Formula; Space group; System; Method; Remark; net magnetic moment μ [μB per atom]
europium(II) hydride; Pnma; (010) facet, 5.4 Å film; hybrid DFT (HSE06); -; 2.33
NpAsS; P4/nmm; -; HISS; -; 1.29
MnSe2O5; C2/c; -; DFT-LDA; -; 0.62
RuCoNi; I4mm; (110) facet, 10.8 Å film; DFT (PBEsol); doubtful; 0.47
La4Fe2AlGaC2; I4/mmm; -; r²SCAN+rVV10; -; 0.25
CoCu8; I4/mmm; -; HSE12s; -; 0.22
LaCo2As2; I4/mmm; (101) facet, 3.7 Å film; DFT (PBEsol); -; 0.16
Fe4Co3PtNi2; P4mm; (110) facet, 4.0 Å film; DFT (PBEsol); doubtful; 1.81